crystal; space group; case; theory; density of states within about 0.2 eV of the Fermi energy [states/eV per atom]; total energy per atom referenced to zero strain [meV atom⁻¹]; average in-plane stress (tensile positive) [GPa]
Ni5AlSe2; I4/mmm; ε_biax = +2.25% in the (001) plane; r2SCAN+D3(BJ); 0.551; 5.991; 2.965